Simulation summary

Formula & Symmetry & Theory & Volume [Å³ per atom] \\
\hline
Cu$_6$Zn$_2$N & No. 225 & PET-OMat-S (machine-learned potential) & 12.0 \\